Computed values

Compound; System; Theory; Remark; Metastable trap level E_t − E_v (0/-) [eV]
monoclinic HfO2; V_Hf-S_O; DFT (r2SCAN); "S_O–v_Hf(0) can rearrange into a lower defect; S_O–v_Hf can rearrange into a lower defect"; 2.76